First-principles data

PdAlF6 (C2/m, no. 12) by DFT-HSE06 (remark: doubtful: it includes the strain energy of another functional's geometry) => formation energy from the elements -2.33 eV atom⁻¹
NaCdPS4 (I-4, no. 82) by DFT-r2SCAN => cell length a 6.428 Å, c lattice constant 9.032 Å, density ρ 2.622 g/cm³, average nearest-neighbor distance ⟨d_NN⟩ 2.218 Å